We ran rev-vdW-DF2 on the band of the bend of SiH bonded to Ge and two Si (2 modes per cell) at the reacting site before the step H* + H* → H2(g) (at two bonded surface atoms (Ge-H and Ge-H)) on Si(110) with a chemisorbed hydrogen overlayer (lateral cell size 1.3 nm²) and found that its harmonic wavenumber (intensity-weighted mean) is 607 cm-1. When the Hᵢ-Hᵢ associate in o-HfO₂ (space group Pca2₁) (charge 0, C1 symmetry, local vibrational mode: the 3rd highest of 4, mainly a rattling of the whole H2 molecule) is calculated with DFT (r2SCAN), the harmonic wavenumber is 974 cm-1.